Task: estimate the r²SCAN result for the (112) surface of Pd3Si2 (P2_1/m, No. 11).
Answer: work function 4.9 eV

Q: What does r²SCAN give for InRhMg (I4mm, No. 107)?
A: The energy of formation is -0.4 eV/atom.

Q: What does Ziman's formula (on r²SCAN's electron-phonon coupling, with PBEsol's spin-orbit correction) give for Sc4Sb3Te (Cmmm, No. 65)?
A: The rise of the phonon-limited resistivity with temperature at 300 K in r2SCAN, with any correction for spin-orbit coupling is 0.369 % per K.

Task: estimate the HSE result for GaTl2Ge2Si2BO12 (I-4, No. 82).
Answer: calculated band gap 5.4 eV

Task: estimate the r²SCAN result for NaMgH3 (Pnma).
Answer: net moment 0.0 μB/atom

Task: estimate the HSE result for ScAgSe2 (P3m1, No. 156).
Answer: calculated least direct gap 2.45 eV

Q: What does r²SCAN give for BiSnPt2HfLu (P-4m2, No. 115)?
A: The net moment is 0.0 μB/atom.

Q: What does r²SCAN+rVV10 give for Ag2Cs4Te3 (Pm, No. 6)?
A: The energy of formation is -0.8 eV/atom.

Q: What does r²SCAN give for the (001) surface of CuAu2TaTe4 (P-42m)?
A: The surface energy is 0.4 J/m2.

Task: estimate the r²SCAN, from the optical spectrum result for ordered LiMg0.5Zn0.5Ti6N8 (P4/mmm, No. 123).
Answer: plasma energy of the free electrons 4.87 eV

Q: What does AMSET (on r²SCAN's bands) give for Zn2Cd2BaSe5 (P-4m2, No. 115) (wavelength: 355, thickness: 2000, diameter: 80, bias: 5, gap: HSE06, bands: semilocal)?
A: The mobility of electrons in the photodiode is 157.8 cm²/(V s) and the mobility of holes in the photodiode is 6.2 cm²/(V s).

Q: What does r²SCAN+D4, with independent particles give for Li6SbTe2 (P-3m1, No. 164)?
A: The film's extinction coefficient k at 248 nm is 1.69 and the film's refractive index n at 248 nm is 3.44.